Computed values

metallic rhodium (Rh) (#225), oxygen interstitial, energetically preferred site, O with 4 neighboring Rh
functional: r2SCAN meta-GGA
shortest oxygen-rhodium distance: 1.92 Å
distance from O to the nearest ideal Rh lattice site: 1.65 Å